Computed values

When the formation of Ta(CH₃)NCl₂* and CH₄* from Ta(CH₃)₂NCl₂* and H* on the nitrogen-terminated (10-11) facet of ε-TaN is calculated with optB88-vdW//rev-vdW-DF2 (remark: the same calculation in rev-vdW-DF2 missed its lab check; a lower path, on which other bonds change too, may exist; a much lower path may exist), the Ea relative to separately adsorbed reactants is 1.88 eV. We ran r²SCAN on a carbon-on-oxygen substitution in monoclinic zirconia (in its lowest form at each charge) (remark: not checked against measurements) and found that its relaxation volume for q = -2, EF at the VBM is 10.1 Å3, its relaxation volume in charge state -2 with the Fermi level at the conduction band minimum is 9.9 Å3, its formation energy shift per percent of tensile biaxial (001) strain, q = -2, at EF = EV is -156 meV/% and its strain derivative of the defect formation energy under uniaxial tension along [100], charge state -2, Fermi level at the VBM is -134 meV/%. We ran transition-state theory on optB88-vdW//r²SCAN+rVV10 on the reaction [C4H10O3Si]H* + MoCl5 → [C4H10O3Si]MoCl4* + HCl at a full inhibitor layer of butyltrihydroxysilane (bound by Si(nBu)(OH)3 → SiC4H11O3* + ½ H2; 5.4 per nm²) on pristine W(110) (1.48 nm² cell, gas at 10 Pa) (remark: not checked against measurements; each molecule is taken to wait as the bound ion; from a constrained structure, not a true saddle; the adsorbed precursor is ionized, so this holds only at about one per cell; with estimated vibrations) and found that its common logarithm of the net per-site reaction rate in s⁻¹ at 250 °C, competition from other reactions ignored is -12.2, its common logarithm of the net per-site reaction rate in s⁻¹ at 400 °C, competition from other reactions ignored is -7.4 and its common logarithm of the net per-site reaction rate in s⁻¹ at 550 °C, competition from other reactions ignored is -6.2. When the reaction Nb(N(CH3)2)3* → Nb(N(CH3)2)2* + N(CH3)2* on Si-terminated NbSi2(10-12) is calculated with RPBE//rev-vdW-DF2 (remark: this method puts whole depositions too far uphill), the surface reaction energy ΔE, each adsorbate in its own cell is -0.35 eV.